First-principles data

With transition-state theory on rev-vdW-DF2//r2SCAN+rVV10 (no better than guessing on published processes), we obtain for the initial uptake of GaCl3 with no inhibitor on clean Mo(110) vs. amorphous SiO2 with 4.1 OH/nm² (precursor at 10 Pa) (remark: this method missed its lab check on sticking probabilities; first steps on ideal surfaces, not a film's selectivity; one patch of a glass that a learned potential made; the slab has a lower form; this approach missed its lab check on selectivity; uptake on Mo(110) may be too high) a base-10 logarithm of the uptake rate on Mo(110) relative to SiO2 at 150 °C of 1.0, a base-10 logarithm of the uptake rate on Mo(110) relative to SiO2 at 250 °C of 1.5 and a base-10 logarithm of the uptake rate on Mo(110) relative to SiO2 at 350 °C of 2.0.